Q: What does HSE06 give for O_i in amorphous InGaZnO4 with a low mass density of 5.53 g/cm³ (at a site where it rests at charge 0 as a peroxide ion, with O bonded to Zn at 1.98 Å, In at 2.17 Å, and O bonded to Ga at 1.99 Å, Zn at 2.05 Å, In at 2.57 Å, Fermi level at the conduction band minimum, against ½O2) (remark: a learned potential made the glass; not checked against measurements, and a related check on crystals missed; one site in one model)?
A: The formation energy in charge state 0 is 1.01 eV and the formation energy in charge state -2 is -0.75 eV.

Task: estimate the RPBE//r²SCAN+rVV10 result for the reaction O-SiH2I* + OH → O-SiH2(OH)* + I (ligand's substitution by a radical; following O-H* + SiH2I2 → O-SiH2I* + HI; the grafted Si is bonded to one O of the surface) on α-cristobalite SiO2(101) terminated by 4.9 non-geminal single silanol groups per nm² (A = 1.63 nm² per surface cell) (remark: not checked against measurements; no saddle was found).
Answer: overall activation energy, largest rise from any state to a later one, with desorption included 0.00 eV